Computed values

Ta6CoC3S6 in C2/m, neutral S vacancy (site 2 of 2), 32-atom cell | HSE06 | electronic density of states near the Fermi level (within about 0.4 eV) 0.203 states/eV per atom | spin polarization P close to the Fermi level -3.72 % | total spin moment per cell 3.861 μB | largest local spin magnetic moment μ_spin 1.883 μB
Ta4Al5 in I4/mmm, Zn substituting for Al (next to 8 Al and 4 Ta), 1 in 15 | PBEsol | substitution energy 0.08 eV
orthorhombic VPd5 in Cmmm, No. 65, (100) surface, 5.8-Å-thick slab | LDA | WF 4.95 eV
Ti2As, (001)-oriented slab, about 14 Å thick, with niobium in place of the outermost titanium | LDA | WF 3.77 eV
monoclinic Ga4TeSe3 in P2_1/m, No. 11, V_Ga⁰ defect (site 1 of 4), supercell size: 32 atoms, reference: pure elements | r²SCAN+D3(BJ) | formation energy E_f 2.58 eV
FeCoAl2 in Pmma, Ge substituting for Al (next to 2 Co and 6 Fe), 1 in 16 | r²SCAN (remark: doubtful: the cells may be in different spin or electronic states, so their differences needn't come from the stated change) | substitution energy 0.17 eV
Cs4KCuO2Se in P4/mmm, Br substituting for Se, 1 in 4 | r²SCAN+D4 | substitution energy -0.02 eV
tetragonal MgCdHgTe3 in P-4m2, No. 115 | HSE06 | calculated largest gap near EF 1.356 eV | calculated energy gap between occupied and unoccupied states 1.356 eV
hexagonal YCuZn in P-62m, No. 189 | r²SCAN | ΔEf -0.35 eV atom⁻¹
Ga6Te5Se, Hg_Ga defect (site 2 of 6) in a sheet, 1/18 substitution | LDA (remark: doubtful) | total spin moment per cell 0.000 μB | largest local spin magnetic moment μ_spin 0.000 μB
tetragonal LaTi2Ir2 in I4/mmm, No. 139, Ir_Ti⁰ defect, supercell size: 25 atoms, reference: pure elements | HSE06 (remark: doubtful: it includes the strain energy of another functional's geometry) | formation energy E_f 0.87 eV
trigonal Pt2Al3 in P-3m1, No. 164, (11-20) surface, 8.4-Å-thick slab | r²SCAN | electronic density of states near the Fermi level (within about 0.2 eV) 0.259 states/eV per atom
triclinic Rb2Sb2SSe3 in P1, No. 1, I_Se defect (site 1 of 3), 1/12 substitution | MS-B86bl | total spin moment per cell 1.003 μB | largest local spin magnetic moment μ_spin 0.292 μB
V9MoW in Cm | PET-OMat-S (machine-learned potential) | average volume per atom 13.9 Å^3/atom
CaSn2O5 in Cmcm, neutral Sn vacancy, 48-atom cell | TPSS | calculated largest gap near EF 1.364 eV | calculated energy gap between occupied and unoccupied states 1.364 eV
cubic Cr3Sn in Pm-3n, No. 223 | OFR2 | electronic density of states near the Fermi level (within about 0.4 eV) 0.958 states/eV per atom
Mg3Y4Bi in R-3m, (11-20) surface, 5.3 Å film | HSE06 | electronic density of states near the Fermi level (within about 0.2 eV) 0.822 states/eV per atom
tetragonal CaAg2Al2 in P4/nmm, No. 129 | BEEF-vdW | calculated energy gap 0.00 eV
Cu3Au-type PdCu3, As_Cu defect, with 16.7% arsenic | PBEsol+DMFT | maximum long-time d-shell magnetic moment in the paramagnetic phase 0.013 μB | max. d-shell μ_inst 0.653 μB
monoclinic Sr2Au2Ge3 in P2_1/m, No. 11, Au_i⁰ defect, 28 atoms/cell | r²SCAN | electronic density of states near the Fermi level (within about 0.4 eV) 0.311 states/eV per atom
tetragonal Mo4BSi in P4/mcc, No. 124 | LDA (remark: doubtful: it includes the strain energy of another functional's geometry) | ΔEf -0.30 eV atom⁻¹
triclinic TiSn3S5Se3 in P1, No. 1, V_S⁰ defect (site 2 of 5), supercell size: 24 atoms, reference: pure elements | rVV10 | formation energy E_f 1.08 eV
hexagonal K4Na2AsBi in P-6m2, No. 187, Se_As defect, 1/4 substitution | PBEsol (remark: doubtful) | total spin moment per cell 0.246 μB | largest local spin magnetic moment μ_spin 0.005 μB
tetragonal MnIr4Ga3 in I4/mmm, No. 139 | PBEsol | electronic density of states near the Fermi level (within about 0.4 eV) 0.339 states/eV per atom | spin polarization P close to the Fermi level 57.00 % | largest local spin magnetic moment μ_spin 3.560 μB